Calculated properties

PBEsol ΔSCF on r2SCAN+rVV10 geometries run on aminated (001) surface of monoclinic HfO2 with 3.8 bridging NH2 and 3.8 bridging OH groups per nm², surface Hf atom (bonded to 5 O and N, and to N of the adsorbate; 1.1 Å below the adsorbate-free surface's top heavy atom) beside the adsorbed product of the step N-H* + Hf(NMe2)4 → N-Hf(NMe2)3* + HNMe2, surface coverage 0.95 nm⁻² (remark: its lab check passed, but had no case like this; the surface is metastable, as it has a lower form; the product may have lower forms; less sure for a transition metal in a compound) finished: core-level Hf 4f7/2 binding-energy shift (relative to the substrate's own line) = -0.24 eV